Computed values

[HSE06 ΔSCF on r2SCAN geometries] a-InGaZnO4 cooled at a rate of 3 × 10¹² K/s, In atom (neighbours O at 2.05, 2.10, 2.12, 2.15 and 2.25 Å; nearest metal Ga at 3.02 Å; 2.12 Å from the defect) at an O vacancy (charge +2; the missing O was bonded to 1 In, 1 Ga and 2 Zn; nearest metals Ga at 1.9 Å, In at 2.1 Å, Zn at 2.5 Å, Zn at 2.5 Å and In at 3.7 Å) (remark: not checked against measurements; a learned potential made the glass; without the cell's charged background, about 0.2 eV higher per unit of positive charge): In 3d BE shift vs. mean In BE of the defect-free film = 0.29 eV